DFT results

r2SCAN+rVV10 gives the (010) surface of ordered MgTe0.5Se0.5 (#8) (Mg2TeSe termination above Mg2TeSe, from the bulk band edges) an electron affinity of 3.30 eV.

r2SCAN+U gives the (011) surface of farringtonite-type cobalt phosphate (O (out of PO) termination above Co, O, P (out of PO) and O, from the bulk band edges) an electron affinity of 3.63 eV.

HSE06 gives the (100) surface of defect chalcopyrite cadmium gallium selenide (#82) (Se termination above Se and CdGa2, from the bulk band edges) an electron affinity of 4.64 eV.

HSE06 gives the (211) surface of normal spinel magnesium indium sulfide (half a layer of In2S4 termination above S, from the bulk band edges) an electron affinity of 5.14 eV.

r²SCAN predicts that the (001) surface of AgLaO8Se2 (#2) (O termination above O and O, from the bulk band edges) has an electron affinity of 4.40 eV.

HSE06 gives the (110) surface of xenotime thulium phosphate (2 O termination above TmP, from the bulk band edges) (remark: 4f levels left out) an electron affinity of 1.05 eV.

HSE06 predicts that the (110) surface of CuO3Ta (#12) (O termination above O and Cu, from the bulk band edges) has an electron affinity of 3.86 eV.

r2SCAN+rVV10 predicts that the (130) surface of CsCuLa2Se4 (#63) (half a layer of Cu termination above Cs, from the bulk band edges) has an electron affinity of 3.01 eV.

r2SCAN+U predicts that the (112) surface of β-chromium phosphate (O termination above O, from the bulk band edges) has an electron affinity of 5.09 eV.

r2SCAN+U gives the (10-1) surface of Ca2MoO6Sc (#14) (O termination above O and O, from the bulk band edges) an electron affinity of 3.55 eV.

HSE06 gives the (021) surface of Cu2SiTe3 (#9) (Cu termination above Te, Cu, Te and Cu, from the bulk band edges) an electron affinity of 4.45 eV.

r2SCAN+U predicts that the (10-10) surface of 9R-cesium nickel fluoride (0.5 Cs (out of Cs3Ni3F) termination above half a layer of F, 0.5 F (out of 2 F), half a layer of F, CsNi1.5 (out of Cs3Ni3F), F, half a layer of F, 1.5 F (out of 2 F), 2 F, half a layer of F, Cs2Ni3F0.5 (out of Cs3Ni3F) and F, from the bulk band edges) has an electron affinity of 1.52 eV.

r²SCAN predicts that the (001) surface of ordered BeSnAs0.5P1.5 (#5) (half a layer of As termination above Sn, from the bulk band edges) has an electron affinity of 3.77 eV.

r2SCAN+U predicts that the (001) surface of rubidium iron pyrophosphate (RbFeP2O7) (#14) (half a layer of O termination above half a layer of O and Rb, from the bulk band edges) has an electron affinity of 4.88 eV.

r²SCAN predicts that the (011) surface of O6PdSe2 (#14) (O termination above Se and O, from the bulk band edges) has an electron affinity of 6.91 eV.

r²SCAN predicts that the (011) surface of AlCuSeTe (#24) (Te termination above Al, from the bulk band edges) has an electron affinity of 3.89 eV.

r²SCAN gives the (010) surface of CdZnS2 (Pmc21) (ending in S over Zn, from the bulk band edges) an electron affinity of 4.43 eV.

r2SCAN+rVV10 gives the (100) surface of B2 cesium iodide (half a layer of I termination above Cs, from the bulk band edges) an electron affinity of 2.54 eV. In the lab, CsI (Pm-3m) shows an electron affinity of 0.1 eV.

r²SCAN predicts that the (110) surface of BaO7Si2Zn2 (#63) (2 O termination above Si, from the bulk band edges) has an electron affinity of 3.09 eV.

r²SCAN predicts that the (001) surface of double perovskite strontium magnesium molybdate (#87) (Sr2O2 termination above MgMoO4, from the bulk band edges) has an electron affinity of 2.13 eV.

r²SCAN predicts that the (112) surface of CrLa3N5 (#140) (half a layer of La termination above N, from the bulk band edges) has an electron affinity of 1.27 eV.

HSE06 gives the (0001) surface of KYO2 (R-3m) (ending in half a plane of K over O, from the bulk band edges) (remark: The ionisation energy lies outside the usual range, so it may be wrong) an electron affinity of -3.42 eV.

HSE06 gives the (001) surface of CaPbO3 (Pnma) (ending in 2 O over O, from the bulk band edges) an electron affinity of 4.97 eV.

HSE06 predicts that the (010) surface of BaF5Y (#15) (2 F termination above Ba, from the bulk band edges) has an electron affinity of -1.20 eV.